Simulation summary

Task: estimate the optB88-vdW//rev-vdW-DF2 result for the reaction AlH(N(CH3)2)* → Al(N(CH3)2)* + H* on Al-terminated RuAl(100) (remark: this method puts whole depositions too far uphill).
Answer: reaction energy (each species adsorbed separately) 0.59 eV

Task: estimate the rev-vdW-DF2//r²SCAN+rVV10 result for the reaction [C2H5O]* + Hf(MeCp)2Me(OMe) → Me* + [C2H5O]Hf(MeCp)2(OMe) (Hf(MeCp)2Me(OMe) = methoxo(methyl)bis(methylcyclopentadienyl)hafnium) at a full inhibitor layer of ethanol (bound by EtOH → C2H5O* + ½ H2; 5.7 per nm²), less one molecule per cell, on bare Ru(0001) slab (supercell area of 1.57 nm²) (remark: not checked against measurements; the separated products may be too high).
Answer: reaction energy (from the separated reactants to the separated products) 0.30 eV

Q: What does r²SCAN+rVV10//rev-vdW-DF2 give for dissociation of adsorbed TiF2 into adsorbed TiF and an adsorbed F atom on Al-terminated γ-TiAl(110) (remark: this method puts whole depositions too far uphill; the energy of spin polarization is rev-vdW-DF2's; the slab's lower magnetic state isn't used)?
A: The reaction energy (each species adsorbed separately) is 0.99 eV.

Task: estimate the optB88-vdW//r²SCAN+rVV10 result for the reaction [C4H9O3P]H* + Hf(NMe2)4 → [C4H9O3P]Hf(NMe2)3* + HNMe2 (Hf(NMe2)4 = tetrakis(dimethylamido)hafnium) at a full inhibitor layer of butylphosphonic acid (bound by BuPO3H2 → PC4H10O3* + ½ H2; 5.6 per nm²), less one molecule per cell, on clean TiN(100) (supercell area of 1.78 nm²) (remark: not checked against measurements).
Answer: reaction energy (from the separated reactants to the adsorbed products) 0.92 eV and reaction energy (from the separated reactants to the separated products) 0.45 eV